With DD-PBE0 on HSE06 geometries, we obtain for a gallium substitutional on magnesium next to a sodium substitutional on magnesium (Ga_Mg–Na_Mg) in MgO (magnesium monoxide) [Fm-3m] (charge -1, spin 1/2, about C2v symmetry, nucleus: Mg with 6 O at 2.07 to 2.14 Å, 4.15 Å from the atom with the most spin, mean of 2 alike) (remark: this charge is never the stable one) a ²⁵Mg quadrupolar coupling constant C_Q of -1.67 MHz and a net spin within the atom's Voronoi cell of 0.009 electrons.